Crystal	Case	Functional	Remark	Charge state stable throughout the band gap of amorphous InGaZn4O7 [e]
near-interfacial H_i defect in an a-HfO2/a-InGaZn4O7 stack	site in a-InGaZn4O7 at 3.9 Å from interface no. 2, bound to 1 O in the +1 state and to 2 Zn in the -1 state	r2SCAN	one site in one model; shallow levels aren't counted	1
near-interfacial H_i defect in an a-Al2O3/a-InGaZn4O7 stack	site in a-Al2O3 at 4.5 Å from interface no. 1, bound to 1 O in the +1 state and to 2 Al in the -1 state	HSE06	one site in one model; shallow levels aren't counted	1